Computed values

Formula, Space group, Functional, Magnetic moment [Bohr magnetons per atom]
NpPd3Be2, No. 191, PBE, 0.72
RbCuMn3S4, No. 46, PBE, 0.00
Ba2AuH3, No. 164, HSE06, 0.00
Zn2Mo3O8, No. 156, r²SCAN, 0.00
Y5Pt3, P63/mcm, r²SCAN, 0.00
Y2MgS4, No. 36, HSE06, 0.00
Mn(CN)2, P-43m, r²SCAN, 0.00
Bi2CuO4, No. 108, r²SCAN, 0.00
La2TeI2, R-3m, vdW-DF3-opt2, 0.00
LuCu5S4, No. 10, r²SCAN, 0.00
NiIr5P, P4/mmm, r²SCAN, 0.00
Fe3OsN4, No. 121, r²SCAN, 1.25